DFT results

Mo5Ge2As2 in C2/m was studied in DFT-PBEsol, where its bulk modulus equals 163 GPa.
The (110) surface of Sr2Pt in I4/mcm was studied in DFT-r2SCAN, where its workfunction equals 2.54 eV.
Within r²SCAN, for one domain at 0 K, BaGa₃AlThN₆ in No. 1 is found to have an unsigned longitudinal piezoelectric modulus d in the c direction of 3.4 pC/N.
Within DFT-r2SCAN, Ca₄ZnSi₇ in No. 5 is found to have a formation energy of -0.44 eV/atom.